Calculated properties

an isolated pair of neutral Ne and W atoms, lowest electronic state found, relative to the separate atoms by scalar-relativistic CCSD(T) (remark: not checked against measurements; lacks spin-orbit coupling, which matters here) => interaction energy at a separation of 2.4 Å 0.477 eV, interaction energy at a separation of 2.6 Å 0.264 eV, interaction energy at a separation of 2.8 Å 0.142 eV, interaction energy at a separation of 3 Å 0.072 eV
pair of neutral Br and Ir atoms in vacuum, lowest state found, referenced to the free atoms by scalar-relativistic LDA (remark: not checked against measurements; lacks spin-orbit coupling, which matters here) => interaction energy at a separation of 1.1 Å 130.0 eV, interaction energy at a separation of 1.2 Å 79.49 eV, interaction energy at a separation of 1.3 Å 47.97 eV, interaction energy at a separation of 1.4 Å 28.03 eV, interaction energy at a separation of 1.5 Å 15.33 eV, interaction energy at a separation of 1.6 Å 7.255 eV
an isolated pair of neutral Zn and Ru atoms, lowest electronic state found, relative to the separate atoms by scalar-relativistic r2SCAN (remark: not checked against measurements) => interaction energy at a separation of 2.2 Å -0.478 eV, interaction energy at a separation of 2.4 Å -0.757 eV
pair of neutral Cl and Zr atoms in vacuum, lowest state found, referenced to the free atoms by scalar-relativistic MP2 (remark: not checked against measurements; less sure, as one determinant describes the pair poorly) => interaction energy at a separation of 1.8 Å -0.816 eV, interaction energy at a separation of 2 Å -3.627 eV
pair of neutral Ti and Sn atoms in vacuum, lowest state found, referenced to the free atoms by scalar-relativistic LDA (remark: not checked against measurements) => interaction energy at a separation of 0.6 Å 1028.7 eV, interaction energy at a separation of 0.7 Å 591.1 eV, interaction energy at a separation of 0.8 Å 361.9 eV, interaction energy at a separation of 0.9 Å 233.0 eV, interaction energy at a separation of 1 Å 154.7 eV, interaction energy at a separation of 1.1 Å 103.4 eV
pair of neutral Ag and Bi atoms in vacuum, lowest state found, referenced to the free atoms by scalar-relativistic MP2 (remark: not checked against measurements; lacks spin-orbit coupling, which matters here) => interaction energy at a separation of 1.2 Å 141.7 eV, interaction energy at a separation of 1.3 Å 91.63 eV, interaction energy at a separation of 1.4 Å 58.83 eV, interaction energy at a separation of 1.5 Å 37.38 eV, interaction energy at a separation of 1.6 Å 23.48 eV, interaction energy at a separation of 1.8 Å 8.548 eV
pair of neutral Ga and Hf atoms in vacuum, lowest state found, referenced to the free atoms by scalar-relativistic LDA (remark: not checked against measurements) => interaction energy at a separation of 0.8 Å 439.5 eV, interaction energy at a separation of 0.9 Å 264.4 eV
pair of neutral K and Sb atoms in vacuum, lowest state found, referenced to the free atoms by scalar-relativistic r2SCAN (remark: not checked against measurements) => interaction energy at a separation of 2 Å 4.361 eV, interaction energy at a separation of 2.2 Å 2.282 eV, interaction energy at a separation of 2.4 Å 0.664 eV, interaction energy at a separation of 2.6 Å -0.246 eV, interaction energy at a separation of 2.8 Å -0.760 eV
pair of neutral V and Se atoms in vacuum, lowest state found, referenced to the free atoms by scalar-relativistic ωB97M-V (remark: not checked against measurements) => interaction energy at a separation of 1.2 Å 44.86 eV, interaction energy at a separation of 1.3 Å 28.57 eV, interaction energy at a separation of 1.4 Å 17.05 eV, interaction energy at a separation of 1.5 Å 9.462 eV, interaction energy at a separation of 1.6 Å 4.493 eV, interaction energy at a separation of 1.8 Å -1.021 eV
an isolated pair of neutral Tc and Pb atoms, lowest electronic state found, relative to the separate atoms by scalar-relativistic MP2 (remark: not checked against measurements; lacks spin-orbit coupling, which matters here) => interaction energy at a separation of 2.2 Å -0.071 eV, interaction energy at a separation of 2.4 Å -1.200 eV
pair of neutral Tc and Cd atoms in vacuum, lowest state found, referenced to the free atoms by scalar-relativistic CCSD(T) (remark: not checked against measurements) => interaction energy at a separation of 1.6 Å 20.52 eV, interaction energy at a separation of 1.8 Å 9.279 eV, interaction energy at a separation of 2 Å 4.207 eV, interaction energy at a separation of 2.2 Å 1.699 eV, interaction energy at a separation of 2.4 Å 0.604 eV, interaction energy at a separation of 2.6 Å 0.199 eV
pair of neutral Zr and Ba atoms in vacuum, lowest state found, referenced to the free atoms by scalar-relativistic LDA (remark: not checked against measurements) => interaction energy at a separation of 2.4 Å -1.517 eV, interaction energy at a separation of 2.6 Å -1.853 eV
an isolated pair of neutral Ga and Os atoms, lowest electronic state found, relative to the separate atoms by scalar-relativistic MP2 (remark: not checked against measurements) => interaction energy at a separation of 0.9 Å 282.0 eV
isolated neutral Xe–Xe diatomic system, lowest state found, referenced to the free atoms by scalar-relativistic PBE0 (remark: the same calculation in r2SCAN missed its lab check on noble gases' repulsion below 80 eV) => interaction energy at a separation of 2.4 Å 5.738 eV, interaction energy at a separation of 2.6 Å 3.251 eV, interaction energy at a separation of 2.8 Å 1.810 eV, interaction energy at a separation of 3 Å 0.987 eV, interaction energy at a separation of 3.25 Å 0.446 eV, interaction energy at a separation of 3.5 Å 0.191 eV
an isolated pair of neutral O and In atoms, lowest electronic state found, relative to the separate atoms by scalar-relativistic Hartree-Fock (remark: not checked against measurements) => interaction energy at a separation of 1.1 Å 40.05 eV, interaction energy at a separation of 1.2 Å 24.27 eV, interaction energy at a separation of 1.3 Å 14.05 eV, interaction energy at a separation of 1.4 Å 7.595 eV, interaction energy at a separation of 1.5 Å 3.657 eV, interaction energy at a separation of 1.6 Å 1.308 eV
pair of neutral I and Bi atoms in vacuum, lowest state found, referenced to the free atoms by scalar-relativistic Hartree-Fock (remark: not checked against measurements; lacks spin-orbit coupling, which matters here) => interaction energy at a separation of 1.2 Å 173.5 eV, interaction energy at a separation of 1.3 Å 117.4 eV, interaction energy at a separation of 1.4 Å 80.64 eV, interaction energy at a separation of 1.5 Å 55.91 eV, interaction energy at a separation of 1.6 Å 38.83 eV, interaction energy at a separation of 1.8 Å 18.29 eV
pair of neutral Zr and Re atoms in vacuum, lowest state found, referenced to the free atoms by scalar-relativistic CCSD(T) (remark: not checked against measurements) => interaction energy at a separation of 0.7 Å 1036.2 eV, interaction energy at a separation of 0.8 Å 615.1 eV, interaction energy at a separation of 0.9 Å 367.9 eV, interaction energy at a separation of 1 Å 221.0 eV
pair of neutral Ge and Hg atoms in vacuum, lowest state found, referenced to the free atoms by scalar-relativistic ωB97M-V (remark: not checked against measurements) => interaction energy at a separation of 1.4 Å 34.78 eV, interaction energy at a separation of 1.5 Å 22.26 eV, interaction energy at a separation of 1.6 Å 14.17 eV, interaction energy at a separation of 1.8 Å 5.473 eV, interaction energy at a separation of 2 Å 1.786 eV, interaction energy at a separation of 2.2 Å 0.273 eV
an isolated pair of neutral Y and W atoms, lowest electronic state found, relative to the separate atoms by scalar-relativistic PBE0 (remark: not checked against measurements; lacks spin-orbit coupling, which matters here) => interaction energy at a separation of 1.8 Å 2.275 eV, interaction energy at a separation of 2 Å -0.799 eV, interaction energy at a separation of 2.2 Å -1.667 eV
pair of neutral He and W atoms in vacuum, lowest state found, referenced to the free atoms by scalar-relativistic CCSD(T) (remark: not checked against measurements; lacks spin-orbit coupling, which matters here) => interaction energy at a separation of 1.2 Å 8.217 eV, interaction energy at a separation of 1.3 Å 5.177 eV, interaction energy at a separation of 1.4 Å 3.317 eV, interaction energy at a separation of 1.5 Å 2.207 eV, interaction energy at a separation of 1.6 Å 1.563 eV, interaction energy at a separation of 1.8 Å 0.991 eV
pair of neutral Cr and Pt atoms in vacuum, lowest state found, referenced to the free atoms by scalar-relativistic MP2 (remark: not checked against measurements) => interaction energy at a separation of 0.35 Å 6882.1 eV, interaction energy at a separation of 0.4 Å 4676.4 eV, interaction energy at a separation of 0.45 Å 3274.7 eV, interaction energy at a separation of 0.5 Å 2359.5 eV, interaction energy at a separation of 0.6 Å 1289.8 eV, interaction energy at a separation of 0.7 Å 714.0 eV
an isolated pair of neutral Ne and Si atoms, lowest electronic state found, relative to the separate atoms by scalar-relativistic MP2 (remark: not checked against measurements) => interaction energy at a separation of 0.8 Å 86.16 eV, interaction energy at a separation of 0.9 Å 50.51 eV, interaction energy at a separation of 1 Å 30.28 eV, interaction energy at a separation of 1.1 Å 18.64 eV, interaction energy at a separation of 1.2 Å 11.82 eV, interaction energy at a separation of 1.3 Å 7.740 eV
pair of neutral Si and Ge atoms in vacuum, lowest state found, referenced to the free atoms by scalar-relativistic Hartree-Fock (remark: not checked against measurements) => interaction energy at a separation of 0.5 Å 893.3 eV, interaction energy at a separation of 0.6 Å 515.4 eV, interaction energy at a separation of 0.7 Å 293.1 eV, interaction energy at a separation of 0.8 Å 173.1 eV, interaction energy at a separation of 0.9 Å 107.6 eV, interaction energy at a separation of 1 Å 69.90 eV
an isolated pair of neutral Ca and Ta atoms, lowest electronic state found, relative to the separate atoms by scalar-relativistic LDA (remark: not checked against measurements) => interaction energy at a separation of 0.3 Å 8317.6 eV, interaction energy at a separation of 0.35 Å 5544.2 eV, interaction energy at a separation of 0.4 Å 3802.7 eV, interaction energy at a separation of 0.45 Å 2654.8 eV, interaction energy at a separation of 0.5 Å 1897.0 eV, interaction energy at a separation of 0.6 Å 1039.8 eV
pair of neutral Li and Sb atoms in vacuum, lowest state found, referenced to the free atoms by scalar-relativistic LDA (remark: not checked against measurements) => interaction energy at a separation of 0.8 Å 81.20 eV, interaction energy at a separation of 0.9 Å 51.16 eV, interaction energy at a separation of 1 Å 32.99 eV, interaction energy at a separation of 1.1 Å 21.80 eV, interaction energy at a separation of 1.2 Å 14.71 eV, interaction energy at a separation of 1.3 Å 10.07 eV
an isolated pair of neutral H and Rb atoms, lowest electronic state found, relative to the separate atoms by scalar-relativistic Hartree-Fock (remark: not checked against measurements) => interaction energy at a separation of 0.25 Å 486.0 eV, interaction energy at a separation of 0.3 Å 330.3 eV, interaction energy at a separation of 0.35 Å 237.7 eV, interaction energy at a separation of 0.4 Å 177.7 eV, interaction energy at a separation of 0.45 Å 135.8 eV, interaction energy at a separation of 0.5 Å 105.1 eV
pair of neutral S and Cs atoms in vacuum, lowest state found, referenced to the free atoms by scalar-relativistic r2SCAN (remark: not checked against measurements) => interaction energy at a separation of 0.6 Å 928.2 eV, interaction energy at a separation of 0.7 Å 561.6 eV, interaction energy at a separation of 0.8 Å 360.3 eV, interaction energy at a separation of 0.9 Å 244.3 eV, interaction energy at a separation of 1 Å 168.5 eV, interaction energy at a separation of 1.1 Å 116.4 eV
pair of neutral Tc and W atoms in vacuum, lowest state found, referenced to the free atoms by scalar-relativistic Hartree-Fock (remark: not checked against measurements; lacks spin-orbit coupling, which matters here) => interaction energy at a separation of 1.1 Å 133.8 eV, interaction energy at a separation of 1.2 Å 81.08 eV, interaction energy at a separation of 1.3 Å 49.37 eV, interaction energy at a separation of 1.4 Å 30.16 eV, interaction energy at a separation of 1.5 Å 18.82 eV, interaction energy at a separation of 1.6 Å 11.95 eV
an isolated pair of neutral I and Pt atoms, lowest electronic state found, relative to the separate atoms by scalar-relativistic MP2 (remark: not checked against measurements) => interaction energy at a separation of 1.1 Å 215.7 eV
pair of neutral Co and Ag atoms in vacuum, lowest state found, referenced to the free atoms by scalar-relativistic CCSD(T) (remark: not checked against measurements) => interaction energy at a separation of 0.3 Å 8086.5 eV, interaction energy at a separation of 0.35 Å 5435.1 eV, interaction energy at a separation of 0.4 Å 3776.6 eV, interaction energy at a separation of 0.45 Å 2713.7 eV, interaction energy at a separation of 0.5 Å 1992.6 eV, interaction energy at a separation of 0.6 Å 1047.1 eV
pair of neutral Cl and Cr atoms in vacuum, lowest state found, referenced to the free atoms by scalar-relativistic MP2 (remark: not checked against measurements) => interaction energy at a separation of 1.8 Å -1.882 eV
pair of neutral V and Hg atoms in vacuum, lowest state found, referenced to the free atoms by scalar-relativistic ωB97M-V (remark: not checked against measurements) => interaction energy at a separation of 0.7 Å 748.8 eV, interaction energy at a separation of 0.8 Å 440.3 eV, interaction energy at a separation of 0.9 Å 270.1 eV, interaction energy at a separation of 1 Å 171.2 eV, interaction energy at a separation of 1.1 Å 111.2 eV, interaction energy at a separation of 1.2 Å 73.73 eV